Calculated properties

cubic yttrium borate in Pm-3m, No. 221 by DFT (PBEsol) => hole mass (harmonic mean over directions) 0.695 m_e
hexagonal ordered InSe0.5S0.5 in P-6m2, No. 187 by DFT-LDA => hole mass (harmonic mean over directions) 0.137 m_e
trigonal InGaSSe in P3m1, No. 156 by GLLB-SC => hole mass (harmonic mean over directions) 0.333 m_e
rhombohedral ordered Sc0.5Al0.5N in R-3m, No. 166, (0001) in-plane biaxial strain of +1% by DFT (PBE) => hole mass (harmonic mean over directions) 0.454 m_e, energy relative to the unstrained cell 3.296 meV/atom, mean in-plane stress, positive in tension 5.157 GPa